Simulation summary

La2MgGaN (P4/mmm) / r2SCAN / average QTAIM charge of La: 1.38 e / average QTAIM charge of Mg: 1.43 e / average QTAIM charge of Ga: -2.08 e / average QTAIM charge of N: -2.10 e
PdInBi (F-43m) / r2SCAN / CIELAB lightness: 85 / CIE a*: -3 / CIELAB b*: 7 / chroma C*: 8
C2H3ClOS (Pnma) / r2SCAN+rVV10 / energy above the hull (EAH): 214 meV per atom / energy of cohesion: 4.10 eV/atom / mass density: 1.71 g/cc
Au3In2Sn (Immm) / r2SCAN / bare Drude plasma energy: 8.58 eV / minimum unscreened plasma energy over polarizations: 8.42 eV / energy of the lowest plasmon mode: 9.97 eV / quasi-static Q_LSPR (−ε1/ε2) at 633 nm: 1.5 / solar energy absorption of an opaque layer: 15 % / daylight transmittance of a 10 nm film: 17 %
Ca2AlF7 (Pnma) / r2SCAN / ∂Eg/∂p: 62.9 meV/GPa / calculated hydrostatic deformation potential of the gap (dE_g/dlnV): -4.91 eV / calculated direct band gap deformation potential ∂Eg,dir/∂ln V: -4.91 eV / bulk modulus of elasticity: 78.0 GPa
CrNiRuRh (Pmmm) / r2SCAN / resistivity × MFP, worst axis: 9.74 ×10⁻¹⁶ Ω m² / degree of spin polarization of the current: -25 %
Y3Pd2Sn3 (Cmcm) / r2SCAN / reflectivity for light of wavelength 450 nm: 44 % / reflectivity for light of wavelength 550 nm: 46 % / reflectivity for light of wavelength 633 nm: 46 % / reflectivity for light of wavelength 650 nm: 47 %
La3Pd8Cu (R3m) / r2SCAN / electric field gradient (EFG) Vzz at copper nuclei: -2.63 ×10²¹ V/m² / copper electric field gradient (EFG) asymmetry parameter: 0.00 / absolute value of the nuclear quadrupole coupling constant of copper: 14.0 MHz / highest nuclear quadrupole resonance frequency of copper: 7.01 MHz
Y3Pt2Sn3 (Cmcm) / r2SCAN / reflectivity for light of wavelength 450 nm: 45 % / reflectivity for light of wavelength 550 nm: 45 % / reflectivity for light of wavelength 633 nm: 48 % / reflectivity for light of wavelength 650 nm: 48 %
Pd8AgGa2 (C2/m) / r2SCAN / bare Drude plasma energy: 5.10 eV / minimum unscreened plasma energy over polarizations: 4.51 eV / quasi-static Q_LSPR (−ε1/ε2) at 633 nm: 0.42 / solar energy absorption of an opaque layer: 34 % / daylight transmittance of a 10 nm film: 27 % / width of the energy range where the principal components of Re ε differ in sign: 0.00 eV
YPt4Ag (F-43m) / r2SCAN (remark: metallic, and in good metals electrons carry most of the heat) / ratio of bulk to shear moduli (K/G): 2.38 / longitudinal sound velocity: 4.36 km/s / vt: 2.26 km/s / Debye-averaged speed of sound: 2.53 km/s / Debye temperature: 289 K / glass limit of κ_lat: 0.73 W/m-K
SrIr4B4 (P4_2/n) / r2SCAN / reflectivity for light of wavelength 450 nm: 44 % / reflectivity for light of wavelength 550 nm: 46 % / reflectivity for light of wavelength 633 nm: 46 % / reflectivity for light of wavelength 650 nm: 46 %
Sr2HgSbAs (Cmc21) / r2SCAN+rVV10 shifted to the HSE06 gap / na(589 nm): 4.28 / refractive index along the b axis at 589 nm: 3.58 / real part of the refractive index for E ∥ c at 589 nm: 3.92
CrZrO4 (P2/c) / r2SCAN+U / absolute value of the nuclear quadrupole coupling constant of zirconium: 29.5 MHz / highest nuclear quadrupole resonance frequency of zirconium: 7.89 MHz
La6C2NCl3 (C2/m) / r2SCAN / n(N 2p) per atom summed over filled states: 3.9 / nitrogen 2p band centre (filled states only, Fermi level at zero): -3.11 eV / n(Cl 3p) per atom summed over filled states: 5.3 / chlorine 3p band centre (filled states only, Fermi level at zero): -6.53 eV
Ta2Mo9 (C2/m) / r2SCAN / electric field gradient (EFG) Vzz at tantalum nuclei: 3.45 ×10²¹ V/m² / tantalum electric field gradient (EFG) asymmetry parameter: 0.42 / absolute value of the nuclear quadrupole coupling constant of tantalum: 265 MHz / highest nuclear quadrupole resonance frequency of tantalum: 55.7 MHz